{"compound": "PdAs2O6", "space_group": "No. 162", "system": "N interstitial", "method": "DFT (r2SCAN)", "remark": "with the framework broken", "N binding energy (one added atom) [eV]": -4.45}
{"compound": "ScHf6N8", "space_group": "No. 225", "system": "N interstitial", "method": "DFT (r2SCAN)", "N binding energy (one added atom) [eV]": -2.98, "V(host + one N atom) − V(host) [Å^3]": 10.8, "N-induced change in net cell magnetic moment (one atom added) [μB]": 0.00}
{"compound": "Zr6O", "space_group": "No. 162", "system": "N interstitial", "method": "DFT (r2SCAN)", "N binding energy (one added atom) [eV]": 4.17, "V(host + one N atom) − V(host) [Å^3]": 2.0, "N-induced change in net cell magnetic moment (one atom added) [μB]": 0.00}
{"compound": "Sc2O3", "space_group": "R-3c", "system": "interstitial N", "method": "DFT (r2SCAN)", "N binding energy (one added atom) [eV]": -4.58, "V(host + one N atom) − V(host) [Å^3]": 6.5, "N-induced change in net cell magnetic moment (one atom added) [μB]": 1}